First-principles data

With HSE06, we obtain for Mg2Zn4SbAs3 (space group Cm) (remark: doubtful: it includes the strain energy of another functional's geometry) a mixing enthalpy with respect to P-3m1 MgZn2As2 and P-3m1 MgZn2Sb2 of 18.30 meV per atom.